Computed values

Task: estimate the r2SCAN result for Co3NiSi4 in R3.
Answer: imaginary part of the interband dielectric function at 3 eV 12 and imaginary part of the interband dielectric function at 5 eV 13

Q: What does r2SCAN give for MgVPd2 in P4/mmm?
A: The imaginary part of the interband dielectric function at 0.5 eV is 80, the imaginary part of the interband dielectric function at 0.75 eV is 58, the imaginary part of the interband dielectric function at 1 eV is 52, the imaginary part of the interband dielectric function at 1.25 eV is 45, the imaginary part of the interband dielectric function at 1.5 eV is 39 and the imaginary part of the interband dielectric function at 2 eV is 20.

Q: What does r2SCAN give for Ca4ZnGa2 in R-3m?
A: The imaginary part of the interband dielectric function at 3 eV is 7.4 and the imaginary part of the interband dielectric function at 5 eV is 4.1.

Q: What does r2SCAN give for SrCaZnSi3 in Fmmm?
A: The imaginary part of the interband dielectric function at 3 eV is 16 and the imaginary part of the interband dielectric function at 5 eV is 8.0.

Task: estimate the r2SCAN result for VFeNiGa in I-4m2.
Answer: imaginary part of the interband dielectric function at 3 eV 17 and imaginary part of the interband dielectric function at 5 eV 7.6

Task: estimate the r2SCAN+rVV10 result for AgSb6Te10 in R-3m.
Answer: imaginary part of the interband dielectric function at 0.5 eV 35, imaginary part of the interband dielectric function at 0.75 eV 17, imaginary part of the interband dielectric function at 1 eV 17, imaginary part of the interband dielectric function at 1.25 eV 28, imaginary part of the interband dielectric function at 1.5 eV 46 and imaginary part of the interband dielectric function at 2 eV 48

Q: What does r2SCAN give for Ti8PtAg3 in P4/mmm?
A: The imaginary part of the interband dielectric function at 0.5 eV is 41, the imaginary part of the interband dielectric function at 0.75 eV is 35, the imaginary part of the interband dielectric function at 1 eV is 36, the imaginary part of the interband dielectric function at 1.25 eV is 29, the imaginary part of the interband dielectric function at 1.5 eV is 38 and the imaginary part of the interband dielectric function at 2 eV is 27.

Task: estimate the r2SCAN+rVV10 result for Y4Bi2AsP in P2/m.
Answer: imaginary part of the interband dielectric function at 3 eV 13 and imaginary part of the interband dielectric function at 5 eV 9.4

Task: estimate the r2SCAN result for Ta5Cr4Rh in P4/mmm.
Answer: imaginary part of the interband dielectric function at 3 eV 23 and imaginary part of the interband dielectric function at 5 eV 15

Task: estimate the r2SCAN result for MgHfRhIn in P4mm.
Answer: imaginary part of the interband dielectric function at 0.5 eV 38, imaginary part of the interband dielectric function at 0.75 eV 42, imaginary part of the interband dielectric function at 1 eV 35, imaginary part of the interband dielectric function at 1.25 eV 28, imaginary part of the interband dielectric function at 1.5 eV 24 and imaginary part of the interband dielectric function at 2 eV 28

Q: What does r2SCAN give for LaYGa2 in Fm-3m?
A: The imaginary part of the interband dielectric function at 0.5 eV is 4.1, the imaginary part of the interband dielectric function at 0.75 eV is 15, the imaginary part of the interband dielectric function at 1 eV is 25, the imaginary part of the interband dielectric function at 1.25 eV is 54, the imaginary part of the interband dielectric function at 1.5 eV is 44 and the imaginary part of the interband dielectric function at 2 eV is 27.

Task: estimate the r2SCAN result for Zr2Ti2SbAs in I4mm.
Answer: imaginary part of the interband dielectric function at 3 eV 11 and imaginary part of the interband dielectric function at 5 eV 9.8

Task: estimate the r2SCAN+rVV10 result for ScSnTe3 in P21/m.
Answer: imaginary part of the interband dielectric function at 0.5 eV 12, imaginary part of the interband dielectric function at 0.75 eV 6.7, imaginary part of the interband dielectric function at 1 eV 7.9, imaginary part of the interband dielectric function at 1.25 eV 5.8, imaginary part of the interband dielectric function at 1.5 eV 4.8 and imaginary part of the interband dielectric function at 2 eV 8.5

Q: What does r2SCAN give for Rh3Sb2As2 in P21/c?
A: The imaginary part of the interband dielectric function at 3 eV is 17 and the imaginary part of the interband dielectric function at 5 eV is 9.6.

Q: What does r2SCAN give for NbNi4 in Imma?
A: The imaginary part of the interband dielectric function at 0.5 eV is 56, the imaginary part of the interband dielectric function at 0.75 eV is 57, the imaginary part of the interband dielectric function at 1 eV is 54, the imaginary part of the interband dielectric function at 1.25 eV is 52, the imaginary part of the interband dielectric function at 1.5 eV is 47 and the imaginary part of the interband dielectric function at 2 eV is 46.

Q: What does r2SCAN give for Zr6CuC4 in Cmcm?
A: The imaginary part of the interband dielectric function at 0.5 eV is 58, the imaginary part of the interband dielectric function at 0.75 eV is 40, the imaginary part of the interband dielectric function at 1 eV is 30, the imaginary part of the interband dielectric function at 1.25 eV is 25, the imaginary part of the interband dielectric function at 1.5 eV is 14 and the imaginary part of the interband dielectric function at 2 eV is 13.

Task: estimate the r2SCAN+rVV10 result for Sn2TeSe in R3m.
Answer: imaginary part of the interband dielectric function at 3 eV 21 and imaginary part of the interband dielectric function at 5 eV 7.8

Task: estimate the r2SCAN result for Ni8AlAs2 in Immm.
Answer: imaginary part of the interband dielectric function at 3 eV 10 and imaginary part of the interband dielectric function at 5 eV 6.9

Task: estimate the r2SCAN result for RhPtBi2 in Pm.
Answer: imaginary part of the interband dielectric function at 0.5 eV 65, imaginary part of the interband dielectric function at 0.75 eV 56, imaginary part of the interband dielectric function at 1 eV 50, imaginary part of the interband dielectric function at 1.25 eV 44, imaginary part of the interband dielectric function at 1.5 eV 37 and imaginary part of the interband dielectric function at 2 eV 27

Task: estimate the r2SCAN result for MgIrZnSi in P63mc.
Answer: imaginary part of the interband dielectric function at 3 eV 12 and imaginary part of the interband dielectric function at 5 eV 10

Q: What does r2SCAN give for Ta2Ni3Pt2 in C2/m?
A: The imaginary part of the interband dielectric function at 3 eV is 25 and the imaginary part of the interband dielectric function at 5 eV is 12.

Task: estimate the r2SCAN result for CuMnCr4S8 in F-43m.
Answer: imaginary part of the interband dielectric function at 0.5 eV 14, imaginary part of the interband dielectric function at 0.75 eV 3.0, imaginary part of the interband dielectric function at 1 eV 1.7, imaginary part of the interband dielectric function at 1.25 eV 1.8, imaginary part of the interband dielectric function at 1.5 eV 2.6 and imaginary part of the interband dielectric function at 2 eV 6.3

Q: What does r2SCAN give for Mo4SnGeC2 in P-6m2?
A: The imaginary part of the interband dielectric function at 0.5 eV is 100, the imaginary part of the interband dielectric function at 0.75 eV is 54, the imaginary part of the interband dielectric function at 1 eV is 34, the imaginary part of the interband dielectric function at 1.25 eV is 28, the imaginary part of the interband dielectric function at 1.5 eV is 36 and the imaginary part of the interband dielectric function at 2 eV is 21.

Q: What does r2SCAN give for Ta2Ni3Pt4 in C2/m?
A: The imaginary part of the interband dielectric function at 0.5 eV is 66, the imaginary part of the interband dielectric function at 0.75 eV is 40, the imaginary part of the interband dielectric function at 1 eV is 33, the imaginary part of the interband dielectric function at 1.25 eV is 32, the imaginary part of the interband dielectric function at 1.5 eV is 31 and the imaginary part of the interband dielectric function at 2 eV is 27.